Task: estimate the r²SCAN+rVV10 result for NaNpI4 (C2/m).
Answer: mean Bader charge (Na) 0.86 e, mean Bader charge (Np) 1.82 e and mean Bader charge (I) -0.67 e

Q: What does r²SCAN give for Y4GeAs3 (Pm-3m)?
A: The mean Bader charge (Y) is 1.78 e, the mean Bader charge (Ge) is -1.72 e and the mean Bader charge (As) is -1.80 e.

Task: estimate the r²SCAN result for HfZr2Ni2Rh2As4 (Pm).
Answer: mean Bader charge (Hf) 1.75 e, mean Bader charge (Zr) 1.63 e, mean Bader charge (Ni) -0.22 e, mean Bader charge (Rh) -0.65 e and mean Bader charge (As) -0.81 e

Task: estimate the r²SCAN result for YScPt2Sb2 (yttrium scandium platinum antimonide) (Pm).
Answer: mean Bader charge (Y) 1.75 e, mean Bader charge (Sc) 1.66 e, mean Bader charge (Pt) -1.54 e and mean Bader charge (Sb) -0.17 e

Q: What does r²SCAN give for intermetallic La3PdPt2Sn3 (P-62m)?
A: The mean Bader charge (La) is 1.51 e, the mean Bader charge (Pd) is -0.95 e, the mean Bader charge (Pt) is -1.56 e and the mean Bader charge (Sn) is -0.16 e.

Task: estimate the r²SCAN result for intermetallic LaAgInGa2 (I-4m2).
Answer: mean Bader charge (La) 1.47 e, mean Bader charge (Ag) -0.54 e, mean Bader charge (In) -0.02 e and mean Bader charge (Ga) -0.45 e

Task: estimate the r²SCAN result for intermetallic Zr3Co (I-42m).
Answer: mean Bader charge (Zr) 0.69 e and mean Bader charge (Co) -2.08 e

Q: What does r²SCAN give for Nb12In3Sb (niobium indium antimonide) (Pmmm)?
A: The mean Bader charge (Nb) is 0.29 e, the mean Bader charge (In) is -0.79 e and the mean Bader charge (Sb) is -1.16 e.

Task: estimate the r²SCAN result for MgRh3B (Amm2).
Answer: mean Bader charge (Mg) 1.61 e, mean Bader charge (Rh) -0.58 e and mean Bader charge (B) 0.14 e

Q: What does r²SCAN give for Dy3CuSiSe7 (P6_3)?
A: The mean Bader charge (Dy) is 1.90 e, the mean Bader charge (Cu) is 0.27 e, the mean Bader charge (Si) is 2.24 e and the mean Bader charge (Se) is -1.17 e.

Task: estimate the r²SCAN result for intermetallic La12Ni5Ga (Immm).
Answer: mean Bader charge (La) 0.77 e, mean Bader charge (Ni) -1.48 e and mean Bader charge (Ga) -1.82 e

Q: What does r²SCAN+U give for LiCuFeO4 (lithium copper iron oxide) (Imma)?
A: The mean Bader charge (Li) is 0.91 e, the mean Bader charge (Cu) is 1.29 e, the mean Bader charge (Fe) is 1.95 e and the mean Bader charge (O) is -1.04 e.

Task: estimate the r²SCAN result for La2NiGeN (P2_1/m).
Answer: mean Bader charge (La) 1.61 e, mean Bader charge (Ni) -0.33 e, mean Bader charge (Ge) -1.22 e and mean Bader charge (N) -1.66 e

Q: What does r²SCAN give for langasite-type La3Zn3SbSi2O14?
A: The mean Bader charge (La) is 2.24 e, the mean Bader charge (Zn) is 1.35 e, the mean Bader charge (Sb) is 3.06 e, the mean Bader charge (Si) is 3.29 e and the mean Bader charge (O) is -1.46 e.

Task: estimate the r²SCAN result for YZr2Rh2 (I4/mmm).
Answer: mean Bader charge (Y) 1.63 e, mean Bader charge (Zr) 1.27 e and mean Bader charge (Rh) -2.09 e

Task: estimate the r²SCAN result for intermetallic Y3Pt2 (R-3).
Answer: mean Bader charge (Y) 1.58 e and mean Bader charge (Pt) -2.37 e

Q: What does r²SCAN+rVV10 give for C15H13NO2 (P-1)?
A: The mean Bader charge (C) is 0.00 e, the mean Bader charge (H) is 0.05 e, the mean Bader charge (O) is -0.51 e and the mean Bader charge (N) is 0.32 e.

Q: What does r²SCAN give for Cu9S5 (R-3m)?
A: The mean Bader charge (Cu) is 0.49 e and the mean Bader charge (S) is -0.89 e.

Q: What does r²SCAN give for Cu4Al (I4/m)?
A: The mean Bader charge (Cu) is -0.41 e and the mean Bader charge (Al) is 1.65 e.

Task: estimate the r²SCAN result for Mn4CoNi3Ge4 (manganese cobalt nickel germanide) (Pm).
Answer: mean Bader charge (Mn) 0.78 e, mean Bader charge (Co) -0.22 e, mean Bader charge (Ni) -0.32 e and mean Bader charge (Ge) -0.48 e

Task: estimate the r²SCAN result for CuAgZn6 (P4/mmm).
Answer: mean Bader charge (Cu) -0.20 e, mean Bader charge (Ag) -0.34 e and mean Bader charge (Zn) 0.09 e

Task: estimate the r²SCAN result for Y2TiNbSi2 (yttrium titanium niobium silicide) (P-4m2).
Answer: mean Bader charge (Y) 1.53 e, mean Bader charge (Ti) 1.04 e, mean Bader charge (Nb) 0.13 e and mean Bader charge (Si) -2.12 e

Task: estimate the r²SCAN result for BaCaSi2 (barium calcium silicide) (Amm2).
Answer: mean Bader charge (Ba) 1.09 e, mean Bader charge (Ca) 1.34 e and mean Bader charge (Si) -1.22 e

Task: estimate the r²SCAN result for RbIrF5 (rubidium iridium fluoride) (C2/c).
Answer: mean Bader charge (Rb) 0.94 e, mean Bader charge (Ir) 2.17 e and mean Bader charge (F) -0.62 e

Q: What does r²SCAN give for intermetallic V2MoCr (R-3m)?
A: The mean Bader charge (V) is 0.56 e, the mean Bader charge (Mo) is -0.90 e and the mean Bader charge (Cr) is -0.23 e.

Task: estimate the r²SCAN+rVV10 result for Cs3Y2NpTe6 (cesium yttrium neptunium telluride) (C2/m).
Answer: mean Bader charge (Cs) 0.75 e, mean Bader charge (Y) 1.89 e, mean Bader charge (Np) 1.69 e and mean Bader charge (Te) -1.29 e

Task: estimate the r²SCAN result for CePmS3 (cerium promethium sulfide) (Pnma).
Answer: mean Bader charge (Ce) 1.89 e, mean Bader charge (Pm) 1.95 e and mean Bader charge (S) -1.28 e

Task: estimate the r²SCAN result for intermetallic Fe3Pt (Pmmm).
Answer: mean Bader charge (Fe) 0.31 e and mean Bader charge (Pt) -0.94 e

Task: estimate the r²SCAN result for Y3RhGa3 (C2/m).
Answer: mean Bader charge (Y) 1.62 e, mean Bader charge (Rh) -1.45 e and mean Bader charge (Ga) -1.13 e

Task: estimate the r²SCAN+rVV10 result for KAlSiS4 (I-4).
Answer: mean Bader charge (K) 0.82 e, mean Bader charge (Al) 2.34 e, mean Bader charge (Si) 2.65 e and mean Bader charge (S) -1.45 e

Q: What does r²SCAN give for intermetallic Ba2CuGa3 (Pmm2)?
A: The mean Bader charge (Ba) is 1.21 e, the mean Bader charge (Cu) is -0.58 e and the mean Bader charge (Ga) is -0.61 e.

Q: What does r²SCAN give for intermetallic La2RhGa (P2_1/m)?
A: The mean Bader charge (La) is 1.22 e, the mean Bader charge (Rh) is -1.52 e and the mean Bader charge (Ga) is -0.92 e.